{"compound": "monoclinic HfO2", "space_group": "P21/c", "system": "interstitial N next to interstitial N, charge -1, spin 1/2, about Ci symmetry, nucleus: N with 1 N at 1.16 Å and 3 Hf at 2.12 to 2.82 Å, part of the defect and with the most spin, mean of 2 alike", "method": "DD-PBE0 on HSE06 geometries", "isotropic part of the nitrogen-14 hyperfine tensor [MHz]": 3.77, "¹⁴N anisotropic hyperfine constant b (A∥ = a + 2b) [MHz]": 19.8, "¹⁴N quadrupole coupling constant e²qQ/h [MHz]": 3.74, "spin density integrated over the atom's Voronoi cell [electrons]": 0.356}
{"compound": "amorphous Al2O3 with 7.2 OH/nm²", "system": "chlorotrimethylsilane adsorbed, 10 Pa gas pressure, 1.11 nm² cell", "method": "transition-state theory on rev-vdW-DF2//r²SCAN+rVV10", "remark": "not checked against measurements; one patch of a glass that a learned potential made; the slab has a lower form", "log10(θ) at adsorption-desorption equilibrium for the intact molecule, 250 °C, reactions ignored": -6.8}
{"compound": "CCC(a) → C2(a) + C(a), Al3Sc(111), Al/Sc termination", "method": "rev-vdW-DF2", "remark": "not checked against measurements; an adsorbed atom has sunk below the surface; the surface itself rearranges", "reaction energy at infinite separation of the adsorbed species [eV]": -0.49}
{"compound": "a-SiC:H (42 at.% H, Si40C44H60)", "system": "reaction Si-Si + HCl → Si-Cl + H-Si of one molecule with one Si-Si bond, at one 2.4 Å bond selected for low transition-state energy, attacked Si coordinated by 3 C and 1 Si, leaving Si by 3 C and 1 Si, its other bonds at 96°, 101° and 118° to the breaking bond", "method": "r²SCAN+rVV10", "remark": "the glass is a bond-switching model", "ZPVE contribution to the reactant-complex energy (w.r.t. the infinitely separated molecule and glass) [eV]": 0.04, "ΔZPE‡ relative to the separated gas molecule and glass host [eV]": -0.02}